YTa4Mn5 (P4/mmm) by r2SCAN (remark: doubtful: it includes the strain energy of another functional's geometry) → energy of formation 0.07 eV per atom
Sr4CaCd (P4/mmm) by PBEsol → energy of formation -0.10 eV per atom
Nb2W4Mo3 (P-3m1) by r2SCAN+rVV10 (remark: doubtful: it includes the strain energy of another functional's geometry) → energy of formation -0.05 eV per atom
TiSnPt3Se10 (P3m1) by PET-OMat-S (machine-learned potential) (remark: doubtful: it includes the strain energy of another functional's geometry) → energy of formation -0.51 eV per atom
CdZnSnO4 (Pmma) by optB88-vdW (remark: doubtful: it includes the strain energy of another functional's geometry) → energy of formation -1.71 eV per atom
ZnAl4P4S (R3m) by rSCAN (remark: doubtful: it includes the strain energy of another functional's geometry) → energy of formation -0.81 eV per atom
TiRhPdGa (F-43m) by OFR2 → energy of formation -0.72 eV per atom
YSeH (P-6m2) by PBEsol → energy of formation -1.53 eV per atom
FeCSi (C2/m) by PBEsol (remark: not the ground state) → energy of formation 0.17 eV per atom
Sc5InGaN7 (R3m) by PBEsol → energy of formation -1.48 eV per atom
LuLa3O (Pm-3m) by MACE-MPA-0 (machine-learned potential) → energy of formation -1.20 eV per atom
BaNb3O8 (P21/m) by BEEF-vdW (remark: doubtful: it includes the strain energy of another functional's geometry) → energy of formation -2.76 eV per atom
Ca2SnSiP4 (I-4) by HSE06 → energy of formation -0.63 eV per atom
YCuAl4Ge2 (R-3m) by BEEF-vdW → energy of formation -0.31 eV per atom
Sn2Ge3S5 (Immm) by PET-OMAD-S (machine-learned potential) → energy of formation -0.34 eV per atom
Zr2InTe4 (P2/m) by PBEsol → energy of formation -0.74 eV per atom